Computed values

* CuGeS5Sb2 [No. 156]: PET-OMat-S (machine-learned potential) (remark: doubtful: it includes the strain energy of another functional's geometry) formation energy -0.2 eV/atom
* GaIn2P3 [No. 156]: rSCAN atomic volume 24 A^3/atom
* CoNi2Ru [No. 160]: PBEsol calculated density 10.24 g/cm³, mean distance to the closest neighbouring atom 2.381 angstrom, lattice parameter along the a axis 3.994 angstrom, lattice constant c 19.54 angstrom, mean first-shell distance at the Ru site 2.570 angstrom
* ordered ZnS0.5Se0.5 [No. 115]: LDA lowest zone-center optical phonon frequency (negative if imaginary) 81.00 cm-1
* Al4Cu [No. 68]: WC DOS within ~0.2 eV of EF 0.333 states/eV per atom
* Nb [Im-3m], +1.5% biaxial strain in the (001) plane: PBEsol calculated bandgap energy 0.0 eV; vs observed: unstrained Nb (Im-3m): band gap 0 eV (a metal, no gap)
* ordered Ta0.5Nb0.5N [No. 156]: LDA DOS within ~0.2 eV of EF 0.246 states/eV per atom, average band velocity magnitude at EF 3.474 10⁵ m/s
* Ba2O6RuTa [No. 123]: optB88-vdW formation energy -2.9 eV/atom